Computed values

1. Si(110), with one H on each top Si atom, etch step (*Si)Si(OH)3 + H2O(g) → *SiH + Si(OH)4(g) (H2O breaking the last Si-Si back bond; once the site has reacted with 2 H2O), 1.25 nm² cell: r2SCAN+rVV10 (remark: may include the relief of strain in an etched pit) new Si-H bond length in the product 1.49 Å